First-principles data

Calculations on the (110) surface plane of Nb$_7$Mo [#123] (Nb$_7$Mo termination above Nb$_7$Mo) with r²SCAN yield a Δz of surface Nb (positive away from the slab center) of -0.08 angstrom and a Δz of surface Mo (positive away from the slab center) of -0.16 angstrom.

Calculations on the (100) surface plane of YCrS$_3$ [#62] (2 S termination above Y) with r²SCAN yield a Δz of surface S (positive away from the slab center) of -0.13 angstrom.

With r²SCAN, we obtain for the (010) surface plane of Fe$_3$N [#20] (N termination above 2 Fe) a Δz of surface N (positive away from the slab center) of -0.05 angstrom.

Calculations on the (001) surface of YMoN3 [C2/c] (ending in N over 2 N) with r²SCAN yield a Δz of surface N (positive away from the slab center) of -0.25 angstrom.